DFT results

Crystal, Symmetry, System, Method, Average nearest-neighbor outward relaxation at the defect site [Å], Maximum displacement of a host atom from its unrelaxed position [Å]
Bi3Te2Se, P3m1, "V_Bi^0 defect (site 2 of 6), 36-atom simulation cell", PBE+D3(BJ), -0.103, 0.272
RuRhAl2, P4/mmm, "V_Rh^0 defect, 32-atom simulation cell", DFT (PBEsol), -0.033, 0.034
InLiO, P4/mmm, "In_Li^0 defect, 24-atom simulation cell", DFT (PBEsol), 0.020, 0.084
Ag2AlGaSe4, I-4, "neutral Se vacancy, 40-atom cell", DFT (PBE), 0.059, 0.819
TiTaAl2, Pmmm, "Al_Ta^0 defect, 32-atom simulation cell", DFT (PBEsol), -0.015, 0.072
BaAg2SnSe4, I222, "neutral Ba vacancy, 32-atom cell", DFT (r2SCAN), 0.039, 0.289
InGaPSb, P222_1, "In_Sb^0 defect, 32-atom simulation cell", DFT (PBE), -0.007, 0.214
Ag6ZnSn, Pmm2, "Ag_Sn^0 defect, 32-atom simulation cell", DFT (PBEsol), -0.029, 0.045
LiMnNbO4, P4_322, "Li_Mn^0 defect, 28-atom simulation cell", DFT (PBE), 0.032, 0.194
YNbO4, P2/c, "neutral Y-on-Nb antisite, 24-atom cell", DFT (PBE), 0.252, 0.336
MoSeTe, P-6m2, "Mo_Te^0 defect, 24-atom simulation cell", rev-vdW-DF2, -0.066, 0.079
GeSi3C4, P3m1, "V_C^0 defect (site 4 of 4), 32-atom simulation cell", DFT (PBE), 0.002, 0.119
Li2Fe2PAs, P4mm, "Fe_As^0 defect, 24-atom simulation cell", DFT (PBEsol), -0.004, 0.040
α-NaAlO2, -, "V_Al^0 defect, 28-atom supercell, +1.2% in-plane biaxial strain, (0001)-oriented in the ordered crystal's frame", DFT (PBE), 0.186, 0.200
LiMgVO4, Cmcm, "neutral Mg-on-Li antisite, 28-atom cell", DFT (PBE), -0.033, 0.117
LiMnRhO4, Imma, "V_Mn^0 defect, 28-atom simulation cell", DFT (PBEsol), 0.243, 0.349
PdTe, P4_2/m, "V_Te^0 defect, 32-atom simulation cell", DFT (PBEsol), -0.101, 0.657
HfNb2TiSi4, R3m, "V_Hf^0 defect, 32-atom simulation cell", DFT (r2SCAN), -0.138, 0.152
SrBe3O4, P-62c, "V_O^0 defect (5-fold site), 48-atom simulation cell", DFT (PBE), 0.021, 0.053
L12 ScPd3, Pm-3m, "neutral Pd-on-Sc antisite, 32-atom cell", DFT (PBEsol), -0.022, 0.022
SnGe10Si, Pm, "neutral Ge vacancy (site 10 of 10), 24-atom cell", DFT-LDA, -0.460, 1.972
Mg7La, P4/mmm, "V_Mg^0 defect (site 2 of 4), biaxial ε∥ = +2% on (001), 64 atoms/cell", DFT (PBEsol), 0.002, 0.037
cubic BaZrO3, Pm-3m, "neutral Zr-on-Ba antisite, 40-atom cell", DFT (PBE), -0.025, 0.441
Fe6Co5Ni, Pmmm, "neutral Co vacancy (site 3 of 3), 24-atom cell", DFT (PBE), -0.092, 0.097